Task: estimate the DFT (r2SCAN) result for the undissociated screw dislocation in gallium arsenide (space group F4̄3m) (Burgers vector 1/2⟨110⟩, line along ⟨110⟩, core structure: glide set, reconstructed with a double period, dipole array with cores 20 Å apart) (remark: not checked against measurements).
Answer: Ec at r0 = b 0.412 eV/Å, E/L (core + elastic) 0.800 eV/Å, coefficient of ln(R/rc) in the elastic energy per unit length 0.358 eV/Å and dislocation excess volume per unit length 2.9 Å³/Å